Formula  Theory  Remark  Result
film of Pd2As on AlN(10-10)  r²SCAN  -  areal energy density of the interface 2.05 J/m²
film of Cr3Ge on AlGaSb2(110)  r²SCAN  -  areal energy density of the interface 1.56 J/m²
amorphous Ga0.8Ta0.2O1.7/1L-WS2 stack  r2SCAN with hybrid band edges  a learned potential made the glass; this method failed its lab check  electron barrier height 0.358 eV; hole barrier height 3.028 eV
film of Ti on AlAs(001)  r2SCAN with HSE06 band edges  this method failed a lab check: a barrier's change between two contacts on one III–V crystal; this method failed a lab check: a barrier's change between two nitrides or other such compounds on Si or Ge  n-type barrier height 0.76 eV; p-type barrier height 1.23 eV